{"compound": "pair of neutral Ar and Mo atoms in vacuum", "system": "lowest electronic state found, spin-unrestricted", "method": "scalar-relativistic r2SCAN", "S² expectation value at an internuclear distance of 1.2 Å": 6.01, "S² expectation value at an internuclear distance of 1.3 Å": 6.02, "S² expectation value at an internuclear distance of 1.4 Å": 6.03, "S² expectation value at an internuclear distance of 1.5 Å": 6.03, "S² expectation value at an internuclear distance of 1.6 Å": 6.03, "S² expectation value at an internuclear distance of 1.8 Å": 6.04}
{"compound": "cleavage of hydrogen from surface-bound SiH2Cl, with SiHCl and H both staying adsorbed, on TaSi2(10-12) terminated by silicon", "method": "rev-vdW-DF2", "remark": "this method missed its lab check; further bonds break past the saddle", "reaction barrier measured from the adsorbed reactant [eV]": 0.05}
{"compound": "gaseous Os(OH)2⁻", "system": "anion of: dihydroxoosmium", "method": "ωB97M-V//ωB97X-D3(BJ)", "multiplicity of the most stable spin state": 4}
{"compound": "electron ionization of gaseous ZrF4(NH3) with neutral loss of ZrF4 to leave NH3⁺ and 2 free electrons", "method": "B2GP-PLYP-D3(BJ)//ωB97X-D3(BJ)", "remark": "not checked against measurements", "0 K thermochemical limit for the reaction [eV]": 11.04}
{"compound": "one Ni atom on free-standing pristine monolayer InSe", "method": "r2SCAN+rVV10", "remark": "not checked against measurements; a trap on the path costs more to leave", "through-plane migration barrier across the sheet from the landing site [eV]": 0.85}
{"compound": "otherwise Cl-terminated Si(001)-(2×1)", "system": "reaction PH2C(CH3)3(g) → PHC(CH3)3* + H* (dissociative adsorption) at the two atoms of one dimer (bare Si and bare Si), 2.36 nm² cell", "method": "HSE06-D3(BJ)//r2SCAN+rVV10 with a ωB97M-V cluster correction", "remark": "r2SCAN+rVV10 missed its lab check on barriers", "energy barrier measured from the adsorbed state [eV]": 1.28, "ETS − E(separated reactants) [eV]": -0.82, "reverse activation energy [eV]": 1.58}
{"compound": "gaseous Sn(SiMe3)Cl3", "system": "name: trichloro(trimethylsilyl)tin", "method": "binary-encounter-Bethe (BEB) theory on Hartree-Fock orbitals with an ωB97M-V threshold", "remark": "not checked against measurements", "maximum total EI cross section [Å²]": 23.7, "E(σ_max) for electron-impact ionization [eV]": 70}
{"compound": "Co at the Σ7 (111) twist grain boundary in fcc Cu", "system": "substituting for Cu, 0.86 solute atoms per nm²", "method": "r²SCAN", "remark": "the solute's site lies off the boundary plane; the solute changed the boundary's structure", "min. Co-Cu interatomic distance, d_min [Å]": 2.52, "Δδn (normal expansion, relative to clean GB) [Å]": 0.00}